When a surface Ni atom (bonded to 4 Si, and to Cl of the adsorbate; 0.1 Å above the adsorbate-free surface's top heavy atom) beside intact adsorbed BCl3 on clean NiSi(010) surface (indexed in Pnma with b as the shortest axis) (θ = 0.89 nm⁻²) is calculated with RPBE ΔSCF on r2SCAN+rVV10 geometries (remark: its lab check passed, but had no case like this; the thin slab distorts; the surface is metastable, as it has a lower form; its calibration, in a metal, may not carry over; at best metastable, as a reacted form is lower), the nickel 2p3/2 electron binding energy below the Fermi level after calibration against a single experimental peak is 852.86 eV.